Ru2Si(001) [Pnma]/GaSe(0001) [P63/mmc] junction | r2SCAN+rVV10 | shortest nearest-neighbor distance across the interface: 2.64 Å | interface dipole Δ: 0.576 eV
Hf3Sn/a-HfO2 | DFT-r2SCAN (remark: a learned potential made the glass; this method failed a lab check: effective work function on HfO₂) | effective metal work function: 3.53 eV
MnAl(201) [P4/mmm]/Si2N2O(100) [Cmc21] junction | r2SCAN+rVV10 | shortest nearest-neighbor distance across the interface: 1.79 Å
C2/m HgCdO2(010) on P63/mmc WSe2(0001) | r2SCAN+rVV10 with HSE06 band edges | ΔEv (HgCdO2 relative to WSe2): -0.784 eV | ΔEc (HgCdO2 relative to WSe2): -0.349 eV
Na(110) on a SrO(001) substrate | r2SCAN+rVV10 (remark: this method failed a lab check: a work of adhesion's change between two substrates) | work of separation: 0.460 J/m2 | adhesion work (no more than twice the surface energy of the metal): 0.460 J/m2 | Young's contact angle: 41.4 °
HfS2 on PbI2 | r2SCAN+rVV10 with HSE06 band edges (remark: this method failed a lab check: barrier for holes) | ΔEv (PbI2 relative to HfS2): 0.0822 eV
RhSi(100) [P213]/Bi2Se3O10(110) [C2/c] | r2SCAN+rVV10 with HSE06 band edges (remark: this method failed a lab check: a barrier's change between two metals on one substrate) | φBn: 1.02 eV | φBp: 3.67 eV
Fm-3m Al(100) on Pna21 BiInO3(100) | r2SCAN+rVV10 (remark: this method failed a lab check: work of separation) | work of separation: 2.14 J/m2
AlOCl/PdSe2 van der Waals heterostructure | HSE06 with r2SCAN's spin-orbit shift | calculated bandgap of PdSe2: 2.25 eV | calculated bandgap of AlOCl: 7.51 eV
PbSe(110) [Fm-3m]/LaLuO3(001) [Pnma] junction | r2SCAN+rVV10 | work of separation: 1.12 J/m2 | shortest nearest-neighbor distance across the interface: 2.28 Å | interface dipole Δ: 0.574 eV
Hf3Ta/a-ZrO2 | DFT-r2SCAN (remark: a learned potential made the glass; this method failed a lab check: effective work function on HfO₂) | effective metal work function: 3.68 eV
P63/mmc LiNbO2(0001) on I-42d CuInSe2(103) | r2SCAN+rVV10 | work of separation: 0.772 J/m2 | shortest nearest-neighbor distance across the interface: 2.49 Å | interface dipole Δ: -3.80 eV
RbHoO2(0001) [R-3m]/ZrO2(001) [P42/nmc] junction | r2SCAN+rVV10 | work of separation: 0.251 J/m2 | shortest nearest-neighbor distance across the interface: 3.05 Å | interface dipole Δ: -1.97 eV
Mo(111) [Im-3m]/Au(111) [Fm-3m] junction | r2SCAN+rVV10 | work of separation: 3.42 J/m2 | shortest nearest-neighbor distance across the interface: 2.71 Å | contact potential difference (CPD): -1.26 eV
KCuO2(110) [Cmcm]/Ge(110) [Fd-3m] junction | r2SCAN+rVV10 | work of separation: 1.09 J/m2 | shortest nearest-neighbor distance across the interface: 1.86 Å | interface dipole Δ: -1.83 eV
MoO2(10-1) [P21/c]/CaP(10-10) [P-62m] | r2SCAN+rVV10 with HSE06 band edges (remark: this method failed a lab check: a barrier's change between two metals on one substrate) | φBn: 0.558 eV | φBp: 0.468 eV